Simulation summary

transition-state theory on ωB97M-V//r²SCAN+rVV10 run on amorphous Si3N4 with 4.3 NH2 and 4.3 NH per nm², carrying the product of RuCpEt(CO)2 → RuC9H10O2* (with new covalent bonds), reaction Ru(C5H5)Et(CO)2* + H2 → RuH(C5H5)(CO)2* + C2H6, 1.16 nm² cell, gas at 10 Pa (remark: not checked against measurements; a higher saddle may lie on the way; an approximate top, which may be no true saddle; its edge-sharing tetrahedra may be unusually reactive; one patch of a glass that a learned potential made; the adsorbed and transition states count from slightly different forms of the surface; the reference surface relaxed to a lower form; the slab has a lower form; with estimated vibrations) finished: base-10 logarithm of the per-site net rate in s⁻¹ at 150 °C, assuming no competing reactions = -21.2, base-10 logarithm of the per-site net rate in s⁻¹ at 250 °C, assuming no competing reactions = -16.7, base-10 logarithm of the per-site net rate in s⁻¹ at 350 °C, assuming no competing reactions = -13.6, base-10 logarithm of the per-site net rate in s⁻¹ at 450 °C, assuming no competing reactions = -11.4
transition-state theory on r²SCAN+rVV10 run on amorphous Si₂N₂O (1.7 NH₂/nm², 3.4 OH/nm², 3.4 NH/nm²), reaction Mo(PhEt)2 → Mo(PhEt)* + PhEt (Mo(PhEt)2 = bis(ethylbenzene)molybdenum), 1.18 nm² cell, gas at 10 Pa (remark: this method missed its lab check on sticking probabilities; a lower path may exist; a spin crossing wasn't calculated; a structure isn't fully relaxed; crowded by its periodic images; its edge-sharing tetrahedra may be unusually reactive; its electronic state is in doubt; one patch of a glass that a learned potential made; the adsorbed product is no minimum; the products lie above the transition state; the saddle may be that of another motion; the slab has a lower form; with estimated vibrations) finished: base-10 logarithm of the per-site net rate in s⁻¹ at 150 °C, assuming no competing reactions = -26.1, base-10 logarithm of the per-site net rate in s⁻¹ at 250 °C, assuming no competing reactions = -21.5, base-10 logarithm of the per-site net rate in s⁻¹ at 350 °C, assuming no competing reactions = -18.4, base-10 logarithm of the per-site net rate in s⁻¹ at 450 °C, assuming no competing reactions = -16.1
transition-state theory on r²SCAN+rVV10 run on pristine Cu(111), reaction Ru(acac)2(CO)2 → Ru(acac)(CO)2* + acac* (Ru(acac)2(CO)2 = bis(acetylacetonato)dicarbonylruthenium) at a full inhibitor layer of butanethiol (bound by BuSH → C4H9S* + ½ H2; 6.1 per nm²), 1.48 nm² cell, gas at 10 Pa (remark: not checked against measurements; a surface atom is drawn up, over an unknown barrier; from a constrained structure, not a true saddle; its electronic state is in doubt; the final products' energy is unknown; with estimated vibrations) finished: base-10 logarithm of the per-site net rate in s⁻¹ at 150 °C, assuming no competing reactions = -33.2, base-10 logarithm of the per-site net rate in s⁻¹ at 250 °C, assuming no competing reactions = -27.2, base-10 logarithm of the per-site net rate in s⁻¹ at 350 °C, assuming no competing reactions = -23.2
transition-state theory on r²SCAN+rVV10 run on wurtzite CoO(0001) with 5.7 bridging OH per nm² (a model of cobalt's native oxide), reaction C2H5O* + H2 → EtOH + H* at a full inhibitor layer of ethanol (bound by EtOH + OH* → C2H5O* + H2O; 5.7 per nm²), 1.40 nm² cell, gas at 10 Pa (remark: this method missed its lab check on layers' densities and losses; includes a rearrangement of the surface; the loss may only thin the layer; the reference surface relaxed to a lower form) finished: base-10 logarithm of the per-site net rate in s⁻¹ at 150 °C, assuming no competing reactions = -7.3, base-10 logarithm of the per-site net rate in s⁻¹ at 250 °C, assuming no competing reactions = -4.4, base-10 logarithm of the per-site net rate in s⁻¹ at 350 °C, assuming no competing reactions = -2.6, base-10 logarithm of the per-site net rate in s⁻¹ at 450 °C, assuming no competing reactions = -1.5